Computed values

compound, symmetry, case, method, result
ordered Ge0.5Si0.5O2, "P6_3, #173", -3% (0001) biaxial strain, CHGNet 0.3.0+D3(BJ) (machine-learned potential), strain energy 6.805 meV/atom; mean biaxial stress (tension positive) -2.467 GPa
ordered Ba0.5Ca0.5TiO3, "Imm2, #44", +2% (100) biaxial strain, CHGNet 0.3.0 (machine-learned potential), strain energy 6.973 meV/atom; mean biaxial stress (tension positive) 4.227 GPa
hcp Cu, -, +1.5% (10-10) biaxial strain, MEAM (force field), strain energy 3.621 meV/atom; mean biaxial stress (tension positive) 3.209 GPa
B3 BeSe, -, "ε_[110] = +1%, uniaxial", PBEsol, strain energy 0.674 meV/atom; applied uniaxial stress (σ > 0 for tension) 1.332 GPa